## Ag3TaTe4 in P-43m, (100) surface, against: TiO2
HSE06, as a correction to r²SCAN+rVV10 results
ionisation energy by HSE06: 4.66 eV
electron affinity by HSE06: 2.76 eV

## (0 1 0) TiSnF8 surface in Cmmm
HSE06, as a correction to r²SCAN+rVV10 results
ionisation energy by HSE06: 12.32 eV
electron affinity by HSE06: 6.37 eV

## (0001) GaAlS3 surface in P-3m1
HSE06, as a correction to r²SCAN+rVV10 results
remark: about 2.1 eV less on a face of like energy
ionisation energy by HSE06: 7.98 eV
electron affinity by HSE06: 5.18 eV

## (0 0 1) Cs3LiAg2TeS2 surface in P21/m
HSE06, as a correction to r²SCAN+rVV10 results
ionisation energy by HSE06: 1.68 eV
electron affinity by HSE06 at the most stable face: -0.39 eV

## (0 0 1) CsAl3Sb2Te2 surface in P42/mmc
HSE06, as a correction to r²SCAN+rVV10 results
ionisation energy by HSE06: 1.91 eV
electron affinity by HSE06 at the most stable face: 0.22 eV

## (1 0 0) PbGaF7 surface in P21
HSE06, as a correction to r²SCAN+rVV10 results
ionisation energy by HSE06: 12.78 eV
electron affinity by HSE06: 9.25 eV

## (0 1 0) PbAsO2I surface in Cc, against: water
HSE06, as a correction to r²SCAN+rVV10 results
ionisation energy by HSE06: 6.55 eV
electron affinity by HSE06: 3.83 eV

## NiMoO4 (nickel(II) molybdate) in R-3, (0001) face
HSE06, as a correction to r²SCAN+U+rVV10 results
ionisation energy by HSE06: 9.53 eV
electron affinity by HSE06 at the most stable face: 5.42 eV

## CaSnF6 in P-31c, (10-10) surface, against: Si
HSE06, as a correction to r²SCAN+rVV10 results
remark: about 0.8 eV less on a face of like energy
ionisation energy by HSE06: 12.38 eV
electron affinity by HSE06: 4.30 eV

## (2 0 1) LuHfTaO6 surface in P212121, against: GaAs
HSE06, as a correction to r²SCAN results
remark: about 0.8 eV more on a face of like energy
ionisation energy by HSE06: 7.48 eV
electron affinity by HSE06: 1.71 eV

## BaSe3 in P-421m, (100) surface
HSE06, as a correction to r²SCAN+rVV10 results
ionisation energy by HSE06: 5.99 eV
electron affinity by HSE06: 4.08 eV

## In(SeO4)(OH) in Pnma, (010) surface
HSE06, as a correction to r²SCAN results
remark: about 1.1 eV more on a face of like energy; the crystal distorts in a learned potential
ionisation energy by HSE06: 9.50 eV
electron affinity by HSE06: 5.10 eV

## (0001) ordered Ga0.25Al0.75GeAsO6 surface in P-3
HSE06, as a correction to r²SCAN+rVV10 results
remark: about 1.2 eV less on a face of like energy
ionisation energy by HSE06: 10.41 eV
electron affinity by HSE06 at the most stable face: 5.85 eV

## BSe (boron monoselenide) in P-3m1, (0001) face
HSE06, as a correction to r²SCAN+rVV10 results
ionisation energy by HSE06: 5.15 eV
electron affinity by HSE06 at the most stable face: 2.66 eV

## (0 0 1) AgVP2Se6 surface in P1
HSE06, as a correction to r²SCAN+rVV10 results
ionisation energy by HSE06: 5.96 eV
electron affinity by HSE06 at the most stable face: 4.43 eV

## (3 1 -1) La2Ti3O9 surface in C2/m
HSE06, as a correction to r²SCAN+rVV10 results
remark: from the mean of two faces 1.8 eV apart; a learned potential puts a cut that couldn't be used 0.09 J/m² lower; the crystal distorts in a learned potential
ionisation energy by HSE06: 6.35 eV
electron affinity by HSE06 at the most stable face: 2.77 eV

## (0001) MnHfMoO7 surface in P-3
HSE06, as a correction to r²SCAN+U+rVV10 results
ionisation energy by HSE06: 10.14 eV
electron affinity by HSE06 at the most stable face: 6.45 eV

## (1 1 1) InBrCl2 surface in Cccm
HSE06, as a correction to r²SCAN+rVV10 results
ionisation energy by HSE06: 8.74 eV
electron affinity by HSE06 at the most stable face: 4.55 eV

## (1 0 0) Ni3(Se2O7)(SeO4)2 surface in C2/m
HSE06, as a correction to r²SCAN+U+rVV10 results
ionisation energy by HSE06: 9.79 eV
electron affinity by HSE06 at the most stable face: 5.63 eV

## (0 1 0) Cs2PdSb2 surface in Cmcm
HSE06, as a correction to r²SCAN+rVV10 results
ionisation energy by HSE06: 2.64 eV
electron affinity by HSE06: 1.39 eV

## (2 0 1) LaHfTaO6 surface in P212121, against: GaAs
HSE06, as a correction to r²SCAN results
ionisation energy by HSE06: 7.14 eV
electron affinity by HSE06: 1.48 eV

## (0 0 1) β-tellurium(IV) oxide surface
HSE06, as a correction to r²SCAN+rVV10 results
ionisation energy by HSE06: 6.34 eV
electron affinity by HSE06: 3.00 eV

## (1 0 0) ScClF2 surface in P4/mmm
HSE06, as a correction to r²SCAN+rVV10 results
remark: about 0.5 eV more on a face of like energy
ionisation energy by HSE06: 10.31 eV
electron affinity by HSE06 at the most stable face: 4.43 eV

## (1 0 0) ordered K0.5Na0.5BiTiO4 surface in P21, against: CdTe
HSE06, as a correction to r²SCAN+rVV10 results
ionisation energy by HSE06: 4.83 eV
electron affinity by HSE06: 0.91 eV